{"compound": "CuScF5", "space_group": "C2/c", "method": "r²SCAN", "11 component of the elastic stiffness tensor in Voigt notation [GPa]": 199, "12 component of the elastic stiffness tensor in Voigt notation [GPa]": 39.9, "13 component of the elastic stiffness tensor in Voigt notation [GPa]": 70.2, "22 component of the elastic stiffness tensor in Voigt notation [GPa]": 113, "23 component of the elastic stiffness tensor in Voigt notation [GPa]": 83.1, "33 component of the elastic stiffness tensor in Voigt notation [GPa]": 179}
{"compound": "Ag2ZnGa3", "space_group": "C2/m", "method": "r²SCAN", "44 component of the elastic stiffness tensor in Voigt notation [GPa]": 26.1, "55 component of the elastic stiffness tensor in Voigt notation [GPa]": 26.6, "66 component of the elastic stiffness tensor in Voigt notation [GPa]": 8.3, "15 component of the elastic stiffness tensor in Voigt notation [GPa]": 9.1, "25 component of the elastic stiffness tensor in Voigt notation [GPa]": -8.6, "35 component of the elastic stiffness tensor in Voigt notation [GPa]": 1.7}
{"compound": "C15H10AgN5O4", "space_group": "P21", "method": "r²SCAN+rVV10", "46 component of the elastic stiffness tensor in Voigt notation [GPa]": -0.3}
{"compound": "tetragonal BMn2", "method": "r²SCAN", "11 component of the elastic stiffness tensor in Voigt notation [GPa]": 445, "12 component of the elastic stiffness tensor in Voigt notation [GPa]": 131, "13 component of the elastic stiffness tensor in Voigt notation [GPa]": 117, "33 component of the elastic stiffness tensor in Voigt notation [GPa]": 354, "44 component of the elastic stiffness tensor in Voigt notation [GPa]": 194, "66 component of the elastic stiffness tensor in Voigt notation [GPa]": 204}